Computed values

formula & space group & functional & result \\
\hline
LaPt$_{4}$Zn & F$\bar{4}$3m, cubic & DFT-r2SCAN & mean Bader basin volume V$_{Bader}$ of La 18.8 Å^3; mean Bader basin volume V$_{Bader}$ of Pt 19.1 Å^3; mean Bader basin volume V$_{Bader}$ of Zn 15.3 Å^3 \\
Ba2Pt2In & Immm & DFT-r2SCAN & electric field gradient V$_{zz}$ at Ba -12.6 ×10²¹ V/m²; EFG asymmetry parameter η at the Ba site 0.57; absolute value of the nuclear quadrupole coupling constant of barium 71.8 MHz; frequency of the uppermost Ba NQR line 37.8 MHz; electric field gradient V$_{zz}$ at In 10.2 ×10²¹ V/m²; EFG asymmetry parameter η at the In site 0.47 \\